Computed values

- Dy2Ti2O7 in Fd-3m: the study of doping limits (r²SCAN, against HSE06's band edges) p-type pinning level E_pin − E_VBM 1.56 eV, n-type doping limit below the conduction band minimum 0.61 eV
- Li2Cd2S3 in R-3m: the study of doping limits (r²SCAN, against HSE06's band edges) p-type pinning level E_pin − E_VBM 0.49 eV, n-type doping limit below the conduction band minimum 0.75 eV, lower of the n-type and p-type doping limits 0.49 eV
- Y2Ge3Te6 in C2/m: the study of doping limits (r²SCAN+rVV10, against HSE06's band edges) p-type pinning level E_pin − E_VBM 0.47 eV, n-type doping limit below the conduction band minimum 1.40 eV, lower of the n-type and p-type doping limits 0.47 eV
- ordered In0.5Ga0.5As in P-42c: the study of doping limits (r²SCAN+rVV10, against HSE06's band edges) p-type pinning level E_pin − E_VBM -0.75 eV, n-type doping limit below the conduction band minimum -0.80 eV